- TiNb2Mo3Co7 in R3m: r²SCAN magnetic moment per atom 0.90 μ_B/atom
- LaAs in P6_3/mmc, hexagonal, at 1 GPa: PBEsol enthalpy difference with respect to the B1 phase 119.3 meV per atom